Computed values

Sr₂LaSb₃O₁₁ (Pn3̄) by DFT-r2SCAN -> G 65 GPa, modulus of elasticity in tension 165 GPa
PbBe₂Si₂O₇ (Pmn2₁) by DFT-r2SCAN -> computed E_gap 4.7 eV
CuTaO₃ (C2/m) by DFT-r2SCAN -> crystallographic density D_x 6.69 g/cm³, decomposition energy ΔE_d (compound minus competing phases) 47 meV per atom, crystal binding energy relative to isolated atoms 6.35 eV/atom
KTa₃W₂Ru₄As₂ (P4/mmm) by r2SCAN+rVV10 -> cell volume per atom 17 Å^3/atom
Ba₂Mg₂Pd₃Ag₁₂ (R3̄m) by r2SCAN-L -> crystallographic density D_x 8.21 g/cm³, electronic density of states at the Fermi level N(E_F) 0.30 per eV per atom
ordered GeTe₀.₅Se₀.₅ (Pmc2₁) by r2SCAN+rVV10 -> formation energy per atom -0.1 eV/atom
Ac₂ScGaO₆ (R3̄) by DFT-r2SCAN -> cell volume per atom 13 Å^3/atom
Ba2Zr7O16 (R-3), interstitial He by DFT-r2SCAN -> net spin moment change of the simulation cell after inserting one helium atom 0.00 Bohr magnetons
Pd₄AuHg₃(112) slab (P4/mmm) by DFT-r2SCAN -> surface formation energy 1.0 J m⁻²
CrSn₂O₄(PO₄)₂ (P2₁/c) by G₀W₀@r2SCAN -> computed G0W0 band gap 5.03 eV
Hg2CdZnSeS3 (Cm) by DFT-r2SCAN -> hydrogenic donor binding energy 4.4 meV, effective donor Bohr radius a_D 102.7 angstrom, ε_static (point-charge screening) 15.9
ordered CsSr₀.₅Ca₀.₅I₃ (P2₁/c) by DFT-HSE06 -> computed smallest direct gap 5.11 eV